HSE06 on r2SCAN geometries predicts that an O atom (bonded to 1 In, 1 Ga and 1 Zn; 2.81 Å from the defect) at interstitial H (charge -1; as a hydroxyl; nearest metals Zn at 2.5 Å, Zn at 2.5 Å, Ga at 2.7 Å, In at 2.9 Å and Ga at 3.0 Å) in amorphous InGaZnO4 (remark: such values missed their lab check; a learned potential made the glass; it may ionize in a larger cell; metals trap two of the electrons, and in HSE06 such forms are almost never as stable as charge +1) has a ¹⁷O QCC (C_Q) of 4.89 MHz.